| Compound | Symmetry | System | Theory | Shortest Ir–Te separation, defect charge +2 [Å] | Ir dopant offset from the lattice site at q = +2 [Å] | Shortest Ir–Te separation, defect charge +1 [Å] | Ir dopant offset from the lattice site at q = +1 [Å] | Shortest Ir–Te separation, defect charge 0 [Å] | Ir dopant offset from the lattice site at q = 0 [Å] |
|---|---|---|---|---|---|---|---|---|---|
| CdMg$_{3}$Te$_{4}$ | P$\bar{4}$3m, No. 215 | Ir dopant on a Mg site, ordered alloy | DD-RSH-CAM | 2.54 | 0.11 | 2.60 | 0.02 | 2.68 | 0.01 |